Computed values

crystal & case & theory & remark & result \\
\hline
amorphous indium-gallium oxide (1:2 In:Ga) & O atom (bonded to 1 In and 2 Ga; 3.24 Å from the defect) at an O vacancy (charge 0; the missing O was bonded to 1 In and 2 Ga; nearest metals Ga at 1.5 Å, In at 1.9 Å, Ga at 2.4 Å, In at 3.2 Å and Ga at 3.6 Å) & HSE06 on r2SCAN geometries & such values missed their lab check; a learned potential made the glass & ¹⁷O quadrupolar coupling constant C_Q 5.18 MHz \\
amorphous indium-zinc oxide (1:3 In:Zn) & O atom (bonded to 1 In and 3 Zn; 2.67 Å from the defect) at an O vacancy holding one H (charge -1; as H on metal; the missing O was bonded to 1 In and 3 Zn; nearest metals Zn at 1.9 Å, Zn at 2.0 Å, Zn at 2.1 Å, In at 2.2 Å and Zn at 3.1 Å) & HSE06 on r2SCAN geometries & such values missed their lab check; a learned potential made the glass; it may ionize in a larger cell; metals trap two of the electrons, and in HSE06 such forms are almost never as stable as charge +1 & ¹⁷O quadrupolar coupling constant C_Q 3.21 MHz \\
amorphous gallium-zinc oxide (2:1 Ga:Zn) & O atom (bonded to 3 Ga and 1 Zn; 3.31 Å from the defect) at an O vacancy (charge +2; the missing O was bonded to 2 Ga and 1 Zn; nearest metals Ga at 1.9 Å, Ga at 2.2 Å, Zn at 2.5 Å, Ga at 3.4 Å and Ga at 3.5 Å) & DFT (r2SCAN) & such values missed their lab check; a learned potential made the glass & ¹⁷O quadrupolar coupling constant C_Q 2.31 MHz; quadrupolar asymmetry 0.89 \\
amorphous indium-gallium oxide (1:5 In:Ga) & O atom (bonded to 2 In and 1 Ga at 1.82 to 2.35 Å), defect-free, quenched sample 8 & DFT (r2SCAN) & such values missed their lab check; a learned potential made the glass & ¹⁷O quadrupolar coupling constant C_Q 4.32 MHz; quadrupolar asymmetry 0.52 \\